Computed values

According to HSE06 on r2SCAN+rVV10 geometries, a Pca2_1 ZrO2 (101) slab in vacuum (8 cation layers) (polar axis ∥ c, 3 O removed and 3 NH put in instead at each surface of a 37 Å² cell) (remark: not checked against measurements; includes the effect of the field from its faces' net charge; the bare film is only metastable; it may have no barrier to the lower form; only metastable) has an energy change from the bare film (per O replaced by NH, taking up NH3 and giving off H2O, negative if favorable) of 0.876 eV. According to one-shot HSE06 on r2SCAN+rVV10 orbitals and geometries, a free-standing Hf0.5Zr0.5O2 slab (parent phase: tetragonal P42/nmc, orientation: (112), cation layers: 8) (planes indexed in a 3.6 × 3.6 × 5.2 Å lattice, alternating hafnium and zirconium planes, 2 Cl replacing oxygen at each of 1 site(s) per 37 Å² per face) (remark: not checked against measurements; it may have no barrier to the lower form; rough, as the bare film leaves this phase; only metastable) has an energy change from the bare film (per O replaced by 2 Cl, taking up HCl and giving off H2O, negative if favorable) of -2.224 eV. At the PBEsol on r2SCAN+rVV10 geometries level, a free-standing (112) film of 8 cation layers cut from tetragonal (P42/nmc) HfO2 (indexed on a 3.6 × 3.6 × 5.2 Å cell, with 1 × (O added as a peroxide) on each face per 36 Å² cell) (remark: not checked against measurements; the bare film is only metastable) shows an energy change from the bare film (per O added as a peroxide, taking up O2, negative if favorable) of -0.694 eV. At the one-shot HSE06 on r2SCAN+rVV10 orbitals and geometries level, a free-standing 4-cation-layer film of hexagonal P-3m1 La2O3 with (10-10) faces (2×1 slab supercell, top and bottom each binding 2 H2O per 48 Å² cell, (hkl) in the 3.9 × 3.9 × 6.1 Å setting) (remark: the same calculation in r2SCAN+rVV10 missed its lab check; the bare film is only metastable) shows an energy change from the bare film (per H2O taken up, negative if favorable) of -2.074 eV.